Calculated properties

r2SCAN run on Zn₄Ag₂Pd (P2/m, No. 10) finished: absorption of a small sphere in water (400 to 700 nm) = 18 μm²/μm³, absorption of a small sphere in water (700 to 1350 nm) = 2.0 μm²/μm³
r2SCAN run on Sn₄CuPd₃Sr₂ (P-4m2, No. 115) finished: absorption of a small sphere in water (400 to 700 nm) = 35 μm²/μm³, absorption of a small sphere in water (700 to 1350 nm) = 4.8 μm²/μm³
r2SCAN run on Ga₇Au₄Y₃ (C2/m, No. 12) finished: absorption of a small sphere in water (400 to 700 nm) = 16 μm²/μm³, absorption of a small sphere in water (700 to 1350 nm) = 3.5 μm²/μm³
r2SCAN run on AlIn₂Sc (P4/mmm, No. 123) finished: absorption of a small sphere in water (400 to 700 nm) = 12 μm²/μm³, absorption of a small sphere in water (700 to 1350 nm) = 3.7 μm²/μm³
r2SCAN run on Rh₄ScLa₂As₃ (P-4m2, No. 115) finished: absorption of a small sphere in water (400 to 700 nm) = 11 μm²/μm³, absorption of a small sphere in water (700 to 1350 nm) = 5.4 μm²/μm³
r2SCAN run on Ca4ZnIn3 (P4/mmm) finished: absorption of a small sphere in water (400 to 700 nm) = 25 μm²/μm³, absorption of a small sphere in water (700 to 1350 nm) = 6.6 μm²/μm³
r2SCAN+rVV10 run on Ca₂Ba₃Sb₄ (C2/m, No. 12) finished: absorption of a small sphere in water (400 to 700 nm) = 8.9 μm²/μm³, absorption of a small sphere in water (700 to 1350 nm) = 0.72 μm²/μm³
r2SCAN run on Zr5PdZn4 (P4/mmm) finished: absorption of a small sphere in water (400 to 700 nm) = 16 μm²/μm³, absorption of a small sphere in water (700 to 1350 nm) = 4.9 μm²/μm³
r2SCAN run on Al₂Au₃Pd₄ (C2/m, No. 12) finished: absorption of a small sphere in water (400 to 700 nm) = 24 μm²/μm³, absorption of a small sphere in water (700 to 1350 nm) = 4.8 μm²/μm³
r2SCAN run on ordered Mg₁.₅Zn₄.₅Pd (Immm, No. 71) finished: absorption of a small sphere in water (400 to 700 nm) = 13 μm²/μm³, absorption of a small sphere in water (700 to 1350 nm) = 2.7 μm²/μm³
r2SCAN run on ZrNiRh2 (P4/mmm) finished: absorption of a small sphere in water (400 to 700 nm) = 8.0 μm²/μm³, absorption of a small sphere in water (700 to 1350 nm) = 4.9 μm²/μm³
r2SCAN run on YMg6Zr (P-6m2) finished: absorption of a small sphere in water (400 to 700 nm) = 18 μm²/μm³, absorption of a small sphere in water (700 to 1350 nm) = 5.6 μm²/μm³